Relaxed structures from a DFT study of the reaction NH3* + O* → NH2* + OH* on Ir(111) precovered with 9.7 O per nm²

They can include metastable forms and reference structures, such as a clean host or a free molecule. Learned potentials proposed many of the starting structures, and made any amorphous part.

A slab (Ir96O10), relaxed in rev-vdW-DF2 with the first 64 atoms held:
106
Lattice="10.9144 0 0 -5.4572 9.4522 0 0 0 27.5" pbc="T T F"
Ir 1.364 0.788 6
Ir 4.093 0.788 6
Ir 6.822 0.788 6
Ir 9.55 0.788 6
Ir 0 3.151 6
Ir 2.729 3.151 6
Ir 5.457 3.151 6
Ir 8.186 3.151 6
Ir -1.364 5.514 6
Ir 1.364 5.514 6
Ir 4.093 5.514 6
Ir 6.822 5.514 6
Ir -2.729 7.877 6
Ir 0 7.877 6
Ir 2.729 7.877 6
Ir 5.457 7.877 6
Ir 0 0 8.228
Ir 2.729 0 8.228
Ir 5.457 0 8.228
Ir 8.186 0 8.228
Ir -1.364 2.363 8.228
Ir 1.364 2.363 8.228
Ir 4.093 2.363 8.228
Ir 6.822 2.363 8.228
Ir -2.729 4.726 8.228
Ir 0 4.726 8.228
Ir 2.729 4.726 8.228
Ir 5.457 4.726 8.228
Ir -4.093 7.089 8.228
Ir -1.364 7.089 8.228
Ir 1.364 7.089 8.228
Ir 4.093 7.089 8.228
Ir 0 1.575 10.456
Ir 2.729 1.575 10.456
Ir 5.457 1.575 10.456
Ir 8.186 1.575 10.456
Ir -1.364 3.938 10.456
Ir 1.364 3.938 10.456
Ir 4.093 3.938 10.456
Ir 6.822 3.938 10.456
Ir -2.729 6.301 10.456
Ir 0 6.301 10.456
Ir 2.729 6.301 10.456
Ir 5.457 6.301 10.456
Ir -4.093 8.665 10.456
Ir -1.364 8.665 10.456
Ir 1.364 8.665 10.456
Ir 4.093 8.665 10.456
Ir 1.364 0.788 12.684
Ir 4.093 0.788 12.684
Ir 6.822 0.788 12.684
Ir 9.55 0.788 12.684
Ir 0 3.151 12.684
Ir 2.729 3.151 12.684
Ir 5.457 3.151 12.684
Ir 8.186 3.151 12.684
Ir -1.364 5.514 12.684
Ir 1.364 5.514 12.684
Ir 4.093 5.514 12.684
Ir 6.822 5.514 12.684
Ir -2.729 7.877 12.684
Ir 0 7.877 12.684
Ir 2.729 7.877 12.684
Ir 5.457 7.877 12.684
Ir 5.456 0.002 14.935
Ir 8.196 0.002 14.933
Ir 1.368 2.382 14.876
Ir 4.113 2.373 14.907
Ir 6.821 2.367 14.855
Ir 9.534 2.37 14.907
Ir -0.014 4.726 14.912
Ir 2.749 4.728 14.911
Ir 5.477 4.74 14.92
Ir 8.169 4.737 14.922
Ir -1.351 7.083 14.886
Ir 1.366 7.086 14.933
Ir 4.075 7.084 14.892
Ir 6.82 7.069 14.911
Ir -2.728 9.434 14.91
Ir 5.462 9.435 14.905
Ir 0.048 1.603 17.052
Ir 2.689 1.6 17.052
Ir 1.365 3.841 17.114
Ir 5.399 1.589 17.172
Ir 8.253 1.589 17.175
Ir -1.331 3.874 17.159
Ir 4.063 3.867 17.158
Ir 6.825 3.974 17.205
Ir 2.753 6.244 17.206
Ir -2.788 6.292 17.184
Ir -0.016 6.252 17.214
Ir 5.523 6.295 17.187
Ir -1.416 8.74 17.165
Ir 1.366 8.694 17.164
Ir 4.171 8.742 17.163
Ir -4.085 8.751 17.154
O 6.826 0.827 18.411
O -1.406 5.458 18.434
O 4.14 5.454 18.433
O -0.036 7.922 18.402
O 2.78 7.921 18.387
O 5.415 3.13 18.471
O 8.233 3.133 18.472
O 1.369 5.32 18.463
O -2.756 7.942 18.452
O 5.501 7.943 18.459
